Computed values

In2GaAlO6 [R3] | GW (G0W0 from PBEsol) | computed VBM–CBM gap: 3.73 eV
ZnCdSn2O6 [R3], at 10 GPa | LDA | volume: 11.2 Å³/atom
ordered Mg2Zr0.5Ti0.5O4 [C2/m] | r2SCAN (remark: doubtful: it includes the strain energy of another functional's geometry) | formation enthalpy: -3.22 eV per atom
indium gallium aluminum phosphide (InGaAlP3) [P3m1], with the lattice vectors of InGaAlAs3 | B3LYP | computed VBM–CBM gap: 1.75 eV
GeBi3SbSe7 [P3m1] | HSE06@PBE (remark: doubtful: the step to a band edge, which was taken from another method's bands, may not hold here) | computed Eg (direct): 0.437 eV
pyrochlore lutetium dititanate | PBEsol | volume: 11.2 Å³/atom
Sn2CN4 [Aea2] | PBEsol | density: 3.850 g/cm3 | average distance from each atom to its closest neighbor: 1.675 Å | lattice parameter a: 6.216 Å | lattice parameter b: 15.11 Å | lattice constant c: 5.612 Å | mean Sn-site bond distance (CN = 4): 2.026 Å
potassium tantalum sulfide (KTaS3) [R3m], under 4 GPa pressure | r2SCAN | volume: 22.1 Å³/atom
ordered SnS1.25Se0.75 [Cm], with the lattice vectors of Mo4S5Se3 | PBE | density of states N(E) averaged over approximately EF ± 0.4 eV: 0.393 states/eV per atom
gold indium telluride (AuInTe2) [P3m1] | AM05 | formation enthalpy: -0.16 eV per atom
ordered Rb0.5K0.5MgF3 [P4/mmm], (001)-plane biaxial strain: -2.4% | PBE | strain energy per atom: 7.289 meV/atom | mean in-plane stress σ∥ (positive = tensile): -3.571 GPa
Li-Au compound Li2Au [R3m] | PW91 | volume: 17.5 Å³/atom
scandium lead tantalum oxide (ScPb2TaO6) [Pmm2], (001)-plane biaxial strain: -2% | CHGNet 0.3.0 (machine-learned potential) | strain energy per atom: 8.233 meV/atom | mean in-plane stress σ∥ (positive = tensile): -4.658 GPa
Sn2S3Se [P3m1] | PBE0@PBE | computed Eg (direct): 2.468 eV
In4GaP3As2 [R3m], -1.2% biaxial strain in the (0001) plane | GFN1-xTB (tight binding) | volume: 25.6 Å³/atom
Zn3In2Si3N8 [Pm], -1.5% strain along [100], no Poisson relaxation | PET-OMAD-S (machine-learned potential) | strain energy per atom: 2.191 meV/atom | stress along the uniaxial loading direction (positive for tension): -4.091 GPa
Hf2SnO6 [P-3m1], at 10 GPa | PBEsol | lattice parameter a: 3.490 Å | lattice constant c: 8.798 Å | density: 10.23 g/cm3 | average distance from each atom to its closest neighbor: 2.148 Å | minimum first-shell coordination distance d_min of Sn: 2.153 Å | distance from tin to the furthest atom in its first coordination sphere: 2.215 Å
MgZnO2 [Imma] | r2SCAN | volume: 9.5 Å³/atom
K5AgS3 [P-62m] | r2SCAN+rVV10 | volume: 31.7 Å³/atom
3C-carborundum, (111) biaxial strain, ε∥ = +3%, ε⊥ = 0 | PBEsol | computed Eg (direct): 4.203 eV [measured: unstrained SiC (3C, F-43m): smallest direct gap = 5.8 eV (X5v-X1c critical point transition, assigned with band calculation, reflectivity)]
CrFeAs2 [P-3m1], +0.5% biaxial strain in the (0001) plane | PBE | lattice parameter a: 3.661 Å | lattice constant c: 5.213 Å | density: 7.072 g/cm3 | average distance from each atom to its closest neighbor: 2.454 Å | minimum first-shell coordination distance d_min of As: 2.422 Å | distance from arsenic to the furthest atom in its first coordination sphere: 2.548 Å
ordered W0.75Mo0.25Ge0.25Si1.75 [Pm], (010)-plane biaxial strain: -3% | vdW-DF-cx | density of states N(E) averaged over approximately EF ± 0.4 eV: 0.115 states/eV per atom
alpha-quartz beryllium difluoride, (0001) biaxial strain, ε∥ = +1.5%, ε⊥ = 0 | PBEsol | average distance from each atom to its closest neighbor: 1.554 Å | minimum first-shell coordination distance d_min of Be: 1.554 Å | distance from beryllium to the furthest atom in its first coordination sphere: 1.557 Å
TiSiC2 [Cm], -1.6% biaxial strain in the (001) plane | HSEsol | computed VBM–CBM gap: 1.70 eV